Computed values

Within HSE06 hybrid DFT, TiNbPb2As2 [P4mm] is found to have a lowest q = 0 optical phonon frequency ν$_{opt}$ (minus sign if imaginary) of -38.79 cm⁻¹.
PbHg2STe2 [Imm2] was studied in PET-OMat-S (machine-learned potential), where its lowest q = 0 optical phonon frequency ν$_{opt}$ (minus sign if imaginary) equals 10.94 cm⁻¹.
ZnGaAlS4 [I-4] was studied in DFT (PBEsol), where its lowest q = 0 optical phonon frequency ν$_{opt}$ (minus sign if imaginary) equals 104.8 cm⁻¹, its average high-frequency dielectric constant equals 5.774, its n$_{avg}$ (long-wavelength limit, mean over directions) equals 2.403 and its optical birefringence (extraordinary minus ordinary) equals 0.025.
Within EAM (force field), CoCu8 [I4/mmm] is found to have a lowest q = 0 optical phonon frequency ν$_{opt}$ (minus sign if imaginary) of 138.0 cm⁻¹.
strontium calcium zirconium oxide (SrCaZr$_{2}$O$_{6}$) [P4/mmm] was studied in rigid-ion Morse (force field), where its lowest q = 0 optical phonon frequency ν$_{opt}$ (minus sign if imaginary) equals -176.4 cm⁻¹.
the Ru-In compound Ru$_{7}$In$_{3}$ [C2/m] was studied in DFT (PBEsol), where its lowest q = 0 optical phonon frequency ν$_{opt}$ (minus sign if imaginary) equals -64.04 cm⁻¹.
InAuSn [I4/mmm] was studied in MACE-MPA-0 (machine-learned potential), where its lowest q = 0 optical phonon frequency ν$_{opt}$ (minus sign if imaginary) equals 21.35 cm⁻¹.
CdPdPtGe2 [I-4m2] was studied in DFT (PBEsol), where its lowest q = 0 optical phonon frequency ν$_{opt}$ (minus sign if imaginary) equals -33.39 cm⁻¹.